Calculated properties

Within GFN1-xTB (tight binding), PdCo2NiSi8 in C2/m is found to have a lowest zone-centre optic mode frequency (negative when imaginary) of -34.24 cm-1.

Within r2SCAN, LiIn<sub>2</sub>Sn intermetallic in Fm-3m is found to have a lowest zone-centre optic mode frequency (negative when imaginary) of 69.83 cm-1.

Within PET-MAD-S 1.6 (machine-learned potential), Ta3VSe10 in P-4 is found to have a lowest zone-centre optic mode frequency (negative when imaginary) of 44.23 cm-1.

Within PET-MAD-S 1.6+D3(BJ) (machine-learned potential), Pt<sub>3</sub>S<sub>2</sub>Se<sub>4</sub> in C2/m (-0.8% biaxial strain in the (001) plane) (remark: doubtful: it relaxed to a cell whose proportions differ from the given one's by over 8%) is found to have a lowest zone-centre optic mode frequency (negative when imaginary) of 88.17 cm-1.

h-BN in P63/mmc was studied in GFN1-xTB (tight binding), where its lowest zone-centre optic mode frequency (negative when imaginary) equals 18.31 cm-1.

Within PBE, indium gallium aluminum oxide (In<sub>2</sub>GaAlO<sub>6</sub>) in P-6m2 (+2% biaxial strain in the (0001) plane, other dimensions held) is found to have a lowest zone-centre optic mode frequency (negative when imaginary) of 84.03 cm-1.

Within PET-OMat-S (machine-learned potential), barium lead tantalum sulfide (Ba<sub>3</sub>Pb<sub>3</sub>Ta<sub>4</sub>S<sub>16</sub>) in C2/m is found to have a lowest zone-centre optic mode frequency (negative when imaginary) of -42.64 cm-1.

rhombohedral germanium selenide was studied in r2SCAN, where its lowest zone-centre optic mode frequency (negative when imaginary) equals 121.1 cm-1.

Na<sub>6</sub>SbBi in P-6m2 (-0.5% uniaxial strain along [1-100]) was studied in PBE, where its lowest zone-centre optic mode frequency (negative when imaginary) equals 37.32 cm-1.

SnSi3C4 in P-43m (at 4 GPa) was studied in PBEsol, where its lowest zone-centre optic mode frequency (negative when imaginary) equals 217.6 cm-1, its direction-averaged optical dielectric constant equals 7.962, its directionally averaged long-wavelength refractive index equals 2.822 and its birefringence Δn (n<sub>e</sub> − n<sub>o</sub>) equals 0.000.

lithium barium phosphide (LiBaP) in P-6m2 (on the lattice of LiBaAs) was studied in PET-MAD-S 1.6 (machine-learned potential), where its lowest zone-centre optic mode frequency (negative when imaginary) equals 94.47 cm-1.

SnSiC<sub>2</sub> in R3m (on the lattice of PbSiC2) was studied in PET-OMat-S (machine-learned potential), where its lowest zone-centre optic mode frequency (negative when imaginary) equals 175.0 cm-1.

calcium tin oxide (CaSnO<sub>2</sub>) in P4mm was studied in PBE+D3(BJ), where its lowest zone-centre optic mode frequency (negative when imaginary) equals 162.3 cm-1, its direction-averaged optical dielectric constant equals 5.726 and its directionally averaged long-wavelength refractive index equals 2.393.

Within PET-OMat-S+D3(BJ) (machine-learned potential), potassium zinc phosphide (KZnP) in P6<sub>3</sub>/mmc (+2% biaxial strain in the (0001) plane) is found to have a lowest zone-centre optic mode frequency (negative when imaginary) of 60.93 cm-1.

Within PBE, Cd2BiCl in P-6m2 is found to have a lowest zone-centre optic mode frequency (negative when imaginary) of -35.24 cm-1.

HgZnSTe in R3m (at 8 GPa) was studied in PBE, where its lowest zone-centre optic mode frequency (negative when imaginary) equals 20.59 cm-1.

Ti<sub>4</sub>SiPd in P-6m2 was studied in PET-OMat-S (machine-learned potential), where its lowest zone-centre optic mode frequency (negative when imaginary) equals 63.11 cm-1.

manganese nickel nitride (Mn<sub>2</sub>Ni<sub>2</sub>N) in Cmmm was studied in PET-OMat-S (machine-learned potential), where its lowest zone-centre optic mode frequency (negative when imaginary) equals -93.63 cm-1.

rock-salt NaBr in Fm-3m (+1.2% biaxial strain in the (001) plane) was studied in r2SCAN+rVV10 (remark: doubtful), where its lowest zone-centre optic mode frequency (negative when imaginary) equals 135.8 cm-1.

Within PBE+D3(BJ), In<sub>2</sub>Ga<sub>2</sub>S<sub>3</sub>Se in P3m1 is found to have a lowest zone-centre optic mode frequency (negative when imaginary) of 17.37 cm-1.

Within SevenNet-0 (machine-learned potential), cesium lanthanum aluminum germanide (CsLaAl<sub>2</sub>Ge<sub>2</sub>) in Pmm2 is found to have a lowest zone-centre optic mode frequency (negative when imaginary) of 15.55 cm-1.

Pb2ZrSnO6 in P4/mmm was studied in SevenNet-l3i5 (machine-learned potential), where its lowest zone-centre optic mode frequency (negative when imaginary) equals -117.5 cm-1.

Mg<sub>2</sub>SSe in P3m1 was studied in PET-OMAD-S (machine-learned potential), where its lowest zone-centre optic mode frequency (negative when imaginary) equals 61.30 cm-1.

Within r2SCAN+D3(BJ), boron thiophosphate (BPS<sub>4</sub>) in I222 (+1.2% biaxial strain in the (001) plane) is found to have a lowest zone-centre optic mode frequency (negative when imaginary) of 82.10 cm-1.

titanium nitride fluoride (TiNF) in F-43m was studied in PBEsol, where its lowest zone-centre optic mode frequency (negative when imaginary) equals 171.2 cm-1, its direction-averaged optical dielectric constant equals 10.68, its directionally averaged long-wavelength refractive index equals 3.267 and its birefringence Δn (n<sub>e</sub> − n<sub>o</sub>) equals 0.000.

RhCo<sub>2</sub>Ni intermetallic in Pmm2 was studied in PET-OMat-S (machine-learned potential), where its lowest zone-centre optic mode frequency (negative when imaginary) equals 126.5 cm-1.

Within r2SCAN, NbSiAs in P4/nmm is found to have a lowest zone-centre optic mode frequency (negative when imaginary) of 101.0 cm-1.

hafnium titanium sulfide (HfTiS<sub>4</sub>) in P-3m1 (+2.4% uniaxial strain along [0001]) was studied in PET-MAD-S 1.6+D3(BJ) (machine-learned potential), where its lowest zone-centre optic mode frequency (negative when imaginary) equals 32.38 cm-1.

yttrium indium nitride (YIn<sub>2</sub>N<sub>3</sub>) in Immm was studied in PBEsol, where its lowest zone-centre optic mode frequency (negative when imaginary) equals 123.0 cm-1.

Sb2PAs in P-4m2 was studied in PET-OMAD-S (machine-learned potential), where its lowest zone-centre optic mode frequency (negative when imaginary) equals -53.77 cm-1.

Within SevenNet-l3i5 (machine-learned potential), barium strontium niobium oxide (BaSrNb<sub>2</sub>O<sub>6</sub>) in Fm-3m is found to have a lowest zone-centre optic mode frequency (negative when imaginary) of 65.89 cm-1.

bismuth arsenide (BiAs) in R3m was studied in rVV10, where its lowest zone-centre optic mode frequency (negative when imaginary) equals 105.1 cm-1.